Calculated properties

Calculations on a neutral Fe vacancy in orthorhombic iron disilicide (No. 64) (8f site at (0, 0.19, 0.19), Fe-rich conditions) with r2SCAN meta-GGA yield a formation energy of 3.5 eV.
Calculations on a neutral P vacancy in monoclinic Zr2NiP (No. 11) (in the phosphorus-rich limit) with r2SCAN meta-GGA yield a formation energy of 4.8 eV.
Calculations on a neutral B vacancy in Sr7Zr(BO3)6 (R-3) (B-rich) with r2SCAN meta-GGA yield a formation energy of 8.5 eV.
With r2SCAN meta-GGA, we obtain for a neutral O vacancy in monoclinic GdTa3O9 (No. 12) (8j, frac. coords. 0.09 0.21 0.57, μ_O at the O-rich limit) a formation energy of 5.3 eV.
With r2SCAN meta-GGA, we obtain for a neutral O vacancy in hexagonal BABF (No. 190) (in the oxygen-rich limit) a formation energy of 6.5 eV.
With r²SCAN+rVV10, we obtain for a neutral In vacancy in hexagonal ordered InSe0.75S0.25 (No. 186) (2b site (1/3, 2/3, 0.33), In-rich conditions) a formation energy of 2.7 eV.
With r2SCAN meta-GGA, we obtain for a neutral Ta vacancy in monoclinic Ba2TaN3 (No. 15) (in the tantalum-rich limit) a formation energy of 7.0 eV.
Calculations on a neutral Ni vacancy in BaNiF4 (Cmc21) (Ni-rich) with r²SCAN+U yield a formation energy of 6.2 eV.
Calculations on a neutral Ca vacancy in tetragonal Sr4CaMn2O6S2 (No. 115) (in the calcium-rich limit) with r2SCAN meta-GGA yield a formation energy of 3.8 eV.
With r2SCAN meta-GGA, we obtain for a neutral Zr vacancy in monoclinic Zr4Ta2C5 (No. 12) (in the zirconium-rich limit) a formation energy of 5.8 eV.
Calculations on a neutral O vacancy in Ba2MoO5 (Pna21) (site 4a at 0.01 0.0 0.72, O-rich) with r2SCAN meta-GGA yield a formation energy of 4.2 eV.
Calculations on a neutral Ga vacancy in Ga8SbAs7 (F-43m) (site 16e at 0.13 0.13 0.13, Ga-rich) with r2SCAN meta-GGA yield a formation energy of 2.8 eV.
Calculations on a neutral Sr vacancy in monoclinic SrY2Si3O10 (No. 11) (in the strontium-rich limit) with r2SCAN meta-GGA yield a formation energy of 11.0 eV.
With r2SCAN meta-GGA, we obtain for a neutral O vacancy in rhombohedral La6WO12 (No. 148) (18f site at (0.04, 0.86, 0.89), O-rich conditions) a formation energy of 6.0 eV.
Calculations on a neutral Ca vacancy in calcium-ferrite-type CaGa2O4 (in the calcium-rich limit) with r2SCAN meta-GGA yield a formation energy of 8.3 eV.
With r2SCAN meta-GGA, we obtain for a neutral B vacancy in orthorhombic VCoB3 (No. 63) (4c site (0, 0.47, 0.25), under B-rich conditions) a formation energy of 1.4 eV.